Computed values

| Compound | Space group | System | Theory | Remark | Result |
|---|---|---|---|---|---|
| Sn5Ge7 | P3m1 | - | r2SCAN0 | - | calculated energy separation between the highest filled and lowest empty states 0.169 eV |
| MgZr2Ir3 | P4/mmm | - | HSEsol | - | density of states within about 0.4 eV of the Fermi energy 0.375 states/eV per atom |
| MgHfPtZn | F-43m | neutral hafnium-on-magnesium antisite defect (HfMg), 32-atom host supercell | DFT (r2SCAN) | - | average outward displacement of the defect's nearest neighbors -0.034 Å; maximum host-atom displacement Δr_max 0.128 Å |
| VCr | Imma | (010)-oriented surface, d_slab = 8.1 Å | DFT (r2SCAN) | - | surface formation energy 3.1 J/m² |
| Hf4S4Se3Te | P3m1 | O substituting for S (site 1 of 4), 1 in 12 | rVV10 | - | ΔE_sub -2.2 eV |
| SrRuIrSi2 | I-4m2 | molybdenum incorporated on the ruthenium sublattice (MoRu), 1 of 5 replaced | DFT (PBEsol) | - | density of states within about 0.4 eV of the Fermi energy 0.453 states/eV per atom |
| Ca2SnTe3 | P-3m1 | (10-10)-oriented surface, d_slab = 11.6 Å | optB86b-vdW | doubtful: it includes the strain energy of another functional's geometry | surface formation energy 0.8 J/m² |
| K2HgSeTe | P21/m | - | DFT (r2SCAN) | - | conduction-band effective mass 0.21 mₑ |
| B8N3P4As | Pmm2 | neutral B-on-As antisite, 64-atom cell, from the pure elements | DFT-LDA | doubtful: it includes the strain energy of another functional's geometry | energy of formation 0.4 eV |
| V2Pt3Pd | Cmmm | (010) surface, 11.4 Å film | hybrid DFT (HSE06) | - | density of states within about 0.2 eV of the Fermi energy 0.471 states/eV per atom; spin polarization near E_F 42.42 %; max. atomic spin moment m_s 2.284 μ_B |
| Ba4Sn2SiGe9 | Cm | - | HSE12s | doubtful: it includes the strain energy of another functional's geometry | energy of mixing ΔE_mix (reference states: Ba4Sn3Ge9 and Ba4Si3Ge9, both in space group Cm) 3.451 meV per atom |
| Sc4O | C2/c | vanadium incorporated on the scandium sublattice (14-fold site), 1 of 24 replaced | DFT (r2SCAN) | - | density of states within about 0.4 eV of the Fermi energy 0.815 states/eV per atom; spin polarization near E_F -4.08 %; total spin magnetic moment of the cell 0.115 μ_B; max. atomic spin moment m_s 1.930 μ_B |
| NbVMoSi | Ama2 | - | vdW-DF3-opt2 | doubtful: it includes the strain energy of another functional's geometry | energy of mixing ΔE_mix (reference states: V2MoSi and Nb2MoSi, both in space group P42/mmc) 12.38 meV per atom |
| CePtIn | P-62m | (10-10)-oriented surface, d_slab = 6.5 Å | hybrid DFT (HSE06) | - | electron work function 2.9 eV |
| SrPd2Au4 | I4/mmm | (100) surface, 10.4 Å film | hybrid DFT (HSE06) | - | electron work function 4.5 eV |
| ordered Cd0.25Zn0.75S0.5Te0.5 | P-4m2 | chlorine incorporated on the sulfur sublattice (ClS), 1 of 8 replaced | hybrid DFT (HSE06) | - | calculated maximum bandgap in the neighbourhood of the Fermi energy 1.601 eV; calculated energy separation between the highest filled and lowest empty states 0.000 eV |